Calculated properties

Zr3Ru3As4 in I-43d by DFT-r2SCAN → density 7.78 g/cc, energy relative to competing phases 290 meV atom⁻¹, atomisation energy per atom 5.37 eV atom⁻¹, density of states at the Fermi level 0.65 per eV per atom
sodium chlorate in P213 by DFT-PBE → density 2.34 g/cc, energy relative to competing phases 78 meV atom⁻¹, atomisation energy per atom 3.04 eV atom⁻¹; vs measured: density 2.49 g/cm³ (single crystal, 293 K)
CoTeO4 in P21/c by r²SCAN+rVV10 → density 6.30 g/cc, energy relative to competing phases 27 meV atom⁻¹, atomisation energy per atom 4.35 eV atom⁻¹
Li2Sn in P-3m1 by DFT-r2SCAN → density 3.91 g/cc, energy relative to competing phases 19 meV atom⁻¹, atomisation energy per atom 2.53 eV atom⁻¹, density of states at the Fermi level 0.25 per eV per atom